Task: estimate the PBE result for Ge2STe (Cm) (+2.4% uniaxial strain along [100]) (remark: doubtful: the result may have an error that comes from the set-up or the analysis).
Answer: longest Ge–neighbour distance in the first coordination sphere 3.288 angstrom